Simulation summary

[r2SCAN ΔSCF on r2SCAN+rVV10 geometries] bare (111)-oriented gold surface, Si atom (in SiH3; bonded to 3 H, and to Au of the surface) of the adsorbed product of the step SiH4 → SiH3* + H*, areal coverage of 0.86 per square nanometer (remark: its lab check passed, but had no case like this; the real surface's full reconstruction is left out; the product may have lower forms): Si 2p3/2 BE (vs. EF, one-point calibration to experiment) = 99.24 eV
[PBEsol ΔSCF on r2SCAN+rVV10 geometries] bare NiSi(010), in the setting Pnma, whose b is the shortest axis, surface Si atom (bonded to 4 Ni and Si, and to Cl and W of the adsorbate; 0.1 Å above the adsorbate-free surface's top heavy atom) beside intact adsorbed WCl5, coverage 0.89 per nm² (remark: its lab check passed, but had no case like this; the thin slab distorts; the surface is metastable, as it has a lower form; at best metastable, as a reacted form is lower): Si 2p3/2 BE (vs. EF, one-point calibration to experiment) = 100.15 eV, Si 2p3/2 CLS relative to the substrate component = 0.38 eV